Calculated properties

r2SCAN run on Al on Mo's site in amorphous MoN, mean over sites (remark: not checked against measurements; a learned potential made the glass; sites were chosen for an easy hop of the host's atom) finished: migration barrier into a neighboring Mo vacancy = 0.79 eV